DFT results

Formula & Symmetry & System & Functional & Remark & Result & observed \\
\hline
tetragonal In₄RhCu & No. 97 & - & HSEsol & - & calculated band gap 0.0 eV & - \\
monoclinic PbCd₂ZnSe₄ & No. 6 & -2.4% (001) biaxial strain & HSE06 & - & lattice constant a 7.262 Å; lattice constant b 4.161 Å; lattice constant c 7.495 Å; density 6.016 g/cm³; mean distance to the nearest neighbour 2.582 Å; shortest distance from Zn to its first shell of neighbours 2.458 Å & - \\
HfNbAsP & P63mc & - & PBEsol & - & volume 17 Å³ per atom & - \\
orthorhombic NbCr₂C₂N & No. 38 & - & r2SCAN & - & elastic Debye temperature 877.1 K & - \\
Mg3ZnO4 & P3m1 & +0.75% biaxial strain in the (0001) plane & HSE06+BSE & - & binding energy of the lowest direct exciton 0.656 eV; energy of the lowest bright exciton 3.186 eV; refractive index at 589 nm with excitons 1.872 & - \\
Sr2CuO3 & Immm & -1.2% biaxial strain in the (001) plane & r2SCAN & - & longest distance from O to its first shell of neighbours 1.953 Å; strain normal to the (001) plane 0.781 % & - \\
In2GaAl3P6 & P3m1 & - & HSE06 & - & calculated band gap 2.0 eV & - \\
GeSi7 & R3m & - & PBE0 & - & calculated smallest direct gap 2.683 eV & - \\
Zn3Sn2SiP6 & C2 & - & PET-OMat-S (machine-learned potential) & - & formation energy -0.2 eV per atom & - \\
orthorhombic PbLaNaSeTe₂ & No. 63 & - & PBEsol & without LO-TO splitting & highest zone-center phonon 244 cm⁻¹ & - \\
tetragonal CsRbNa₂S₂ & No. 99 & - & WC & - & volume 29 Å³ per atom & - \\
D022 TaAl₃ & - & -1.5% (100) biaxial strain & r2SCAN & without LO-TO splitting & highest zone-center phonon 377 cm⁻¹ & - \\
Mg5ZnSe2Te4 & P3m1 & - & r²SCAN0 & - & calculated smallest direct gap 3.407 eV & - \\
rock-salt BaO & No. 225 & - & r2SCAN & - & mean lattice thermal conductivity at 300 K 3.683 W/(m K); mean lattice thermal conductivity at 300 K with a single isotope of each element 3.689 W/(m K) & thermal conductivity = 3 W/(m K) (ceramic, 298 K) \\
BaCuAs & P-6m2 & - & vdW-DF2 & - & volume 28 Å³ per atom & - \\
HfSiCSn & R3m & - & HSE06 & without LO-TO splitting & highest zone-center phonon 869 cm⁻¹ & - \\